Simulation summary

## the aqueous equilibrium [ZnF2(H2O)4] ⇌ [ZnF2(OH)(H2O)]⁻ + 2 H2O + H⁺
PBE0-D3(BJ)/SMD//B3LYP-D4 with no outer waters and a literature proton hydration energy results
remark: the same calculation in ωB97M-V/SMD missed its lab check; the method's mean absolute error on like measurements is 4.1 log units
acidity constant pK_a at 25 °C: 7.5

## aqueous equilibrium [Al(C2H7O7P2)(H2O)4]²⁺ + H2O ⇌ [Al(C2H6O7P2)(H2O)5]⁺ + H⁺, ligand, in any protonation state: 1-hydroxyethane-1,1-diphosphonate
r²SCAN-D4/SMD//B3LYP-D4 with no outer waters and a literature proton hydration energy results
remark: the same calculation in ωB97M-V/SMD missed its lab check; the method's mean absolute error on like measurements is 4.0 log units
acidity constant pK_a at 25 °C: -4.4

## aqueous equilibrium HS⁻ ⇌ S²⁻ + H⁺, ligand, in any protonation state: sulfide
ωB97M-V/SMD//B3LYP-D4 with 12 explicit outer waters plus a DLPNO-CCSD(T) correction found without them results
remark: the method's mean absolute error on like measurements is 1.0 log units
acidity constant pK_a at 25 °C: 18.9

## the aqueous equilibrium [BiCl(H2O)7]²⁺ ⇌ [BiCl(OH)(H2O)4]⁺ + 2 H2O + H⁺
ωB97M-V/C-PCM//B3LYP-D4 with no outer waters and a literature proton hydration energy results
remark: the same calculation in ωB97M-V/SMD missed its lab check
acidity constant pK_a at 25 °C: -4.2

## the aqueous equilibrium [CeF3(H2O)3] ⇌ [CeF3(OH)]⁻ + 2 H2O + H⁺
ωB97M-V/C-PCM//B3LYP-D4 with no outer waters and a literature proton hydration energy results
remark: the same calculation in ωB97M-V/SMD missed its lab check
acidity constant pK_a at 25 °C: 15.5

## [Au(OH)(H2O)3]²⁺(aq) ⇌ [Au(OH)2(H2O)2]⁺(aq) + H⁺(aq)
ωB97M-V/SMD//B3LYP-D4 with no outer waters and a literature proton hydration energy results
remark: this method missed its lab check; the method's mean absolute error on like measurements is 4.1 log units
acidity constant pK_a at 25 °C: -12.1
standard molar Gibbs energy of reaction at 25 °C: -69.0 kJ/mol

## [GaCl(H2O)5]²⁺(aq) ⇌ [GaCl(OH)(H2O)4]⁺(aq) + H⁺(aq)
ωB97M-V/C-PCM//B3LYP-D4 with no outer waters and a literature proton hydration energy results
remark: the same calculation in ωB97M-V/SMD missed its lab check
acidity constant pK_a at 25 °C: -7.8

## the aqueous equilibrium [Ti(OH)3(H2O)3] ⇌ [Ti(OH)4(H2O)]⁻ + H2O + H⁺
PBE0-D3(BJ)/SMD//B3LYP-D4 with no outer waters and a literature proton hydration energy results
remark: the same calculation in ωB97M-V/SMD missed its lab check; the method's mean absolute error on like measurements is 4.1 log units
acidity constant pK_a at 25 °C: 10.7

## the aqueous equilibrium C6H8NO6⁻ ⇌ C6H7NO6²⁻ + H⁺, ligand, in any protonation state: nitrilotriacetate
LC-ωPBE-D3(BJ)/SMD//B3LYP-D4 with no outer waters and a literature proton hydration energy results
remark: the same calculation in ωB97M-V/SMD missed its lab check; the method's mean absolute error on like measurements is 3.8 log units
acidity constant pK_a at 25 °C: 5.3

## dissociation of [Co(C3H3O4)(H2O)5]⁺ into [Co(C3H2O4)(H2O)4], H2O and H⁺ in water, ligand, in any protonation state: malonate
ωB97M-V/SMD//B3LYP-D4 with 12 explicit outer waters results
remark: this method missed its lab check; the method's mean absolute error on like measurements is 1.6 log units
acidity constant pK_a at 25 °C: 0.5
standard molar Gibbs energy of reaction at 25 °C: 3.1 kJ/mol

## aqueous-phase deprotonation [Y(NH3)(H2O)7]³⁺ → [Y(NH3)(OH)(H2O)6]²⁺ + H⁺
PBE0-D3(BJ)/SMD//B3LYP-D4 with 12 explicit outer waters results
remark: the same calculation in ωB97M-V/SMD missed its lab check; the method's mean absolute error on like measurements is 2.2 log units
acidity constant pK_a at 25 °C: 4.4

## reaction [VO2F2]⁻ + H2O ⇌ [VO2F2(OH)]²⁻ + H⁺ in aqueous solution
r²SCAN-D4/SMD//B3LYP-D4 with no outer waters and a literature proton hydration energy results
remark: the same calculation in ωB97M-V/SMD missed its lab check; the method's mean absolute error on like measurements is 4.0 log units
acidity constant pK_a at 25 °C: 15.4

## acid dissociation [Si(C3H3O4)(OH)3] ⇌ [Si(C3H2O4)(OH)3]⁻ + H⁺ in water, ligand, in any protonation state: malonate
ωB97M-V/C-PCM//B3LYP-D4 with no outer waters and a literature proton hydration energy results
remark: the same calculation in ωB97M-V/SMD missed its lab check
acidity constant pK_a at 25 °C: 2.4

## acid dissociation [Pt(OH)2(H2O)2] ⇌ [Pt(OH)3(H2O)]⁻ + H⁺ in water
DLPNO-CCSD(T)/CBS//B3LYP-D4 plus ωB97M-V/SMD solvation with no outer waters and a literature proton hydration energy results
remark: the same calculation in ωB97M-V/SMD missed its lab check; the method's mean absolute error on like measurements is 4.4 log units
acidity constant pK_a at 25 °C: 9.8

## [Rh(OH)(H2O)5]²⁺(aq) ⇌ [Rh(OH)2(H2O)4]⁺(aq) + H⁺(aq)
ωB97M-V/SMD//B3LYP-D4 with 12 explicit outer waters results
remark: this method missed its lab check; the method's mean absolute error on like measurements is 1.6 log units
acidity constant pK_a at 25 °C: 4.7
standard molar Gibbs energy of reaction at 25 °C: 27.0 kJ/mol

## H⁺ dissociation from aqueous [BF(OH)3]⁻ to form [BOF(OH)2]²⁻
PBE0-D3(BJ)/SMD//B3LYP-D4 with no outer waters and a literature proton hydration energy results
remark: the same calculation in ωB97M-V/SMD missed its lab check; the method's mean absolute error on like measurements is 4.1 log units
acidity constant pK_a at 25 °C: 32.0

## acid dissociation [SnF2(OH)2(H2O)2] ⇌ [SnF2(OH)3(H2O)]⁻ + H⁺ in water
PBE0-D3(BJ)/SMD//B3LYP-D4 with no outer waters and a literature proton hydration energy results
remark: the same calculation in ωB97M-V/SMD missed its lab check; the method's mean absolute error on like measurements is 4.1 log units
acidity constant pK_a at 25 °C: 4.0

## the aqueous equilibrium C3H7NO2 ⇌ C3H6NO2⁻ + H⁺, ligand, in any protonation state: L-alaninate
PBE0-D3(BJ)/SMD//B3LYP-D4 with no outer waters and a literature proton hydration energy results
remark: the same calculation in ωB97M-V/SMD missed its lab check; the method's mean absolute error on like measurements is 3.8 log units
acidity constant pK_a at 25 °C: 12.5

## ionization equilibrium [Co(C6H5O2)(H2O)4]⁺ ⇌ H⁺ + [Co(C6H4O2)(H2O)4] in aqueous media, ligand, in any protonation state: catecholate
PBE0-D3(BJ)/SMD//B3LYP-D4 with 12 explicit outer waters results
remark: the same calculation in ωB97M-V/SMD missed its lab check; the method's mean absolute error on like measurements is 2.2 log units
acidity constant pK_a at 25 °C: 3.7

## [Cu(C2H3N3)(H2O)5]²⁺(aq) ⇌ [Cu(C2H2N3)(H2O)5]⁺(aq) + H⁺(aq), ligand, in any protonation state: 1,2,4-triazole
PBE0-D3(BJ)/SMD//B3LYP-D4 with 12 explicit outer waters results
remark: the same calculation in ωB97M-V/SMD missed its lab check; the method's mean absolute error on like measurements is 2.2 log units
acidity constant pK_a at 25 °C: 2.9

## the aqueous equilibrium [Cu(HO2)(H2O)4]⁺ ⇌ [Cu(HO2)(OH)(H2O)3] + H⁺, ligand, in any protonation state: peroxide
PBE0-D3(BJ)/SMD//B3LYP-D4 with 12 explicit outer waters results
remark: the same calculation in ωB97M-V/SMD missed its lab check; the method's mean absolute error on like measurements is 2.2 log units
acidity constant pK_a at 25 °C: 5.4

## dissociation of [ZnF(H2O)5]⁺ into [ZnF(OH)(H2O)3], H2O and H⁺ in water
LC-ωPBE-D3(BJ)/SMD//B3LYP-D4 with no outer waters and a literature proton hydration energy results
remark: the same calculation in ωB97M-V/SMD missed its lab check; the method's mean absolute error on like measurements is 4.1 log units
acidity constant pK_a at 25 °C: 9.2

## acid dissociation [Cu(CH2N5)(H2O)] ⇌ [Cu(CH2N5)(OH)]⁻ + H⁺ in water, ligand, in any protonation state: 5-aminotetrazolate
ωB97M-V/SMD//B3LYP-D4 with 12 explicit outer waters results
remark: this method missed its lab check; the method's mean absolute error on like measurements is 1.6 log units
acidity constant pK_a at 25 °C: 7.8
standard molar Gibbs energy of reaction at 25 °C: 44.8 kJ/mol

## the aqueous equilibrium C4H4O4 ⇌ C4H3O4⁻ + H⁺, ligand, in any protonation state: maleate
DLPNO-CCSD(T)/CBS//B3LYP-D4 plus ωB97M-V/SMD solvation with no outer waters and a literature proton hydration energy results
remark: the same calculation in ωB97M-V/SMD missed its lab check; the method's mean absolute error on like measurements is 3.2 log units
acidity constant pK_a at 25 °C: 5.2

## [Ni(C6H5N3)(H2O)5]²⁺(aq) ⇌ [Ni(C6H4N3)(H2O)5]⁺(aq) + H⁺(aq), ligand, in any protonation state: benzotriazole
r²SCAN-D4/SMD//B3LYP-D4 with 12 explicit outer waters results
remark: the same calculation in ωB97M-V/SMD missed its lab check; the method's mean absolute error on like measurements is 2.6 log units
acidity constant pK_a at 25 °C: 1.1

## acid dissociation [Pt(OH)4(H2O)2] ⇌ [Pt(OH)5(H2O)]⁻ + H⁺ in water
ωB97M-V/SMD//B3LYP-D4 with no outer waters and a literature proton hydration energy results
remark: this method missed its lab check; the method's mean absolute error on like measurements is 4.1 log units
acidity constant pK_a at 25 °C: 3.7
standard molar Gibbs energy of reaction at 25 °C: 21.0 kJ/mol

## C6H19N4⁺ = C6H18N4 + H⁺ in aqueous solution, ligand, in any protonation state: triethylenetetramine
PBE0-D3(BJ)/SMD//B3LYP-D4 with no outer waters and a literature proton hydration energy results
remark: the same calculation in ωB97M-V/SMD missed its lab check; the method's mean absolute error on like measurements is 3.8 log units
acidity constant pK_a at 25 °C: 12.7

## reaction [ScCl(H2O)7]²⁺ ⇌ [ScCl(OH)(H2O)4]⁺ + 2 H2O + H⁺ in aqueous solution
r²SCAN-D4/SMD//B3LYP-D4 with 12 explicit outer waters results
remark: the same calculation in ωB97M-V/SMD missed its lab check; the method's mean absolute error on like measurements is 2.6 log units
acidity constant pK_a at 25 °C: -1.1

## the aqueous equilibrium [Ta(C2H3O2)(OH)4(H2O)] ⇌ [Ta(C2H3O2)(OH)5]⁻ + H⁺, ligand, in any protonation state: acetate
LC-ωPBE-D3(BJ)/SMD//B3LYP-D4 with no outer waters and a literature proton hydration energy results
remark: the same calculation in ωB97M-V/SMD missed its lab check; the method's mean absolute error on like measurements is 4.1 log units
acidity constant pK_a at 25 °C: 7.6

## dissociation of [Co(C5H7O2)(H2O)4]⁺ into [Co(C5H7O2)(OH)(H2O)2], H2O and H⁺ in water, ligand, in any protonation state: acetylacetonate
ωB97M-V/C-PCM//B3LYP-D4 with no outer waters and a literature proton hydration energy results
remark: the same calculation in ωB97M-V/SMD missed its lab check
acidity constant pK_a at 25 °C: 9.9

## the aqueous equilibrium [Sb(C2H4NO2)(OH)2(H2O)] ⇌ [Sb(C2H4NO2)(OH)3]⁻ + H⁺, ligand, in any protonation state: glycinate
r²SCAN-D4/SMD//B3LYP-D4 with 12 explicit outer waters results
remark: the same calculation in ωB97M-V/SMD missed its lab check; the method's mean absolute error on like measurements is 2.6 log units; a species may have a lower form
acidity constant pK_a at 25 °C: 5.9

## dissociation of [Ni(C2HO4)(H2O)5]⁺ into [Ni(C2O4)(H2O)4], H2O and H⁺ in water, ligand, in any protonation state: oxalate
LC-ωPBE-D3(BJ)/SMD//B3LYP-D4 with no outer waters and a literature proton hydration energy results
remark: the same calculation in ωB97M-V/SMD missed its lab check; the method's mean absolute error on like measurements is 4.1 log units
acidity constant pK_a at 25 °C: -1.4